First-principles data

- RuAl (ruthenium aluminide) in Pm$\bar{3}$m, No. 221, Br bound to the Al vacancy: PBEsol on rescaled r2SCAN geometries (remark: not checked against measurements; the small cell strains the interstitial, raising its energy; the lone vacancy reconstructs, with one Ru atom moved from its own site to a site of Al) log10 of the vacancy-to-host-atom ratio at which half of the bromine is trapped at 100 °C -90.5, log10 of the vacancy-to-host-atom ratio at which half of the bromine is trapped at 400 °C -50.0, log10 of the vacancy-to-host-atom ratio at which half of the bromine is trapped at 800 °C -31.2